Calculated properties

- Pt5InP [P4/mmm]: r²SCAN density 16.88 g cm⁻³, E_coh per atom 5.39 eV per atom, electronic DOS g(EF) 0.178 per eV per atom